DFT results

β-Si3N4(0001) with 6.0 NH2 and 6.0 NH per nm² after 6.0 NH2 per nm² were exchanged for F, one impact of a neutral 25 eV Ar atom, incident along the normal, on a line that passes 0.14 Å from H 0.7 Å above the top and 0.53 Å from N 0.2 Å below the top, slab at 0 K, depths below the host's highest atom, negative above it by r2SCAN molecular dynamics (remark: one trajectory, not a mean) -> distance from the projectile to the nearest atom at 43.9 fs 2.12 angstrom, distance from the projectile to the nearest atom at 73.1 fs 2.23 angstrom, distance from the projectile to the nearest atom at 114.6 fs 2.22 angstrom, distance from the projectile to the nearest atom at 144.5 fs 2.34 angstrom, distance from the projectile to the nearest atom at 158.2 fs 2.68 angstrom, distance from the projectile to the nearest atom at 185.9 fs 3.52 angstrom
gas-phase ligand-exchange reaction MoO2F2 + SiH2I2 → MoO2FI + SiH2FI by PW6B95-D3(BJ)//ωB97X-D3(BJ) (remark: not checked against measurements) -> H(TS) − H(separated reactants) at 298 K on the singlet (S = 0) surface 30.2 kJ/mol
α-quartz SiO2(0001) with 9.7 geminal silanols per nm², etch step (*O)SiCl3 + HCl(g) + H2O(g) → *OH + H2O(g) + SiCl4(g) (HCl breaking the last Si-O back bond, with H2O as the proton's relay; once the site has reacted with 1 HCl), 1.44 nm² cell by HSE06-D3(BJ)//r2SCAN+rVV10 with a ωB97M-V cluster correction (remark: r2SCAN+rVV10 missed its lab check on barriers; a higher saddle may lie on the way; a proton is already shared or passed in the adsorbed state) -> activation energy from the adsorbed state 1.44 eV
N replacing O near the interface of an amorphous SiO2 layer on amorphous InGaZnO4, 3.0 Å into the amorphous InGaZnO4 from interface 1 by HISS (remark: one site in one model; one charge is only metastable; the glass itself may hold the carrier; includes a wider rearrangement of the stack; an unsure charge correction; the same calculation in HSE06 missed its lab check) -> (+5/+4) charge transition level above the VBM of amorphous InGaZnO4 3.61 eV
gaseous Mo(NCMe)2, name: bis(acetonitrile)molybdenum by ωB97M-V//ωB97X-D3(BJ) -> Mo 4d contribution to the hole orbital after ionisation without geometry relaxation 64 %, Mo 5s contribution to the hole orbital after ionisation without geometry relaxation 18 %, C 2p contribution to the hole orbital after ionisation without geometry relaxation 10 %, N 2p contribution to the hole orbital after ionisation without geometry relaxation 4 %, r_rms of the orbital vacated on vertical ionisation 1.5 angstrom
amorphous oxide with a metal composition of In:Ga:Zn = 2:1:1, In atom (neighbours O at 2.05, 2.09, 2.12, 2.19 and 2.34 Å; nearest metal Ga at 2.95 Å; 2.66 Å from the defect) at an O vacancy (charge +1; the missing O was bonded to 2 In, 1 Ga and 1 Zn; nearest metals Ga at 2.2 Å, Zn at 2.2 Å, In at 2.4 Å, In at 2.7 Å and In at 3.2 Å) by DFT (r2SCAN) (remark: a learned potential made the glass; this form is never the stable one in HSE06) -> spin-up minus spin-down s-electron count in the atomic PAW sphere 0.010 electrons, spin-up minus spin-down p occupancy of the atom's PAW sphere 0.007 electrons, nd↑ − nd↓ in the atom's PAW sphere 0.006 electrons
interstitial Si atom in the vicinity of the SiO2/Si3N4 interface, 2.4 Å into the amorphous Si3N4 from interface 1, bonded to 2 N + 1 O + 1 Si at charge +2, bonded to 2 N + 1 Si at charge -2 by HISS (remark: one site in one model; a metastable level in HSE06; includes a wider rearrangement of the stack; the defect moves or rebonds away from this site; its depth differs with its charge; the same calculation in HSE06 missed its lab check) -> (0/-1) charge transition level above the VBM of amorphous Si3N4 3.91 eV, (-1/-2) charge transition level above the VBM of amorphous Si3N4 3.93 eV
bixbyite Y2O3, (N_O–Hf_Y) defect complex, charge +1, spin 1/2, on the Y site with 6 O at a mean 2.28 Å, about C1 symmetry, nucleus: Y with 5 O at 2.24 to 2.33 Å and 1 N at 2.40 Å, 2.4 Å from the atom with the most spin by PBEsol on HSE06 geometries -> integrated spin magnetization in the atom's Voronoi volume -0.003 electrons